{"formula": "TiS2", "sg": "Fm-3m, #225", "case": "pressure: 4 GPa", "xc": "GFN1-xTB (tight binding)", "remark": "doubtful", "enthalpy with the P42/nmc phase taken as zero [meV atom⁻¹]": -0.150}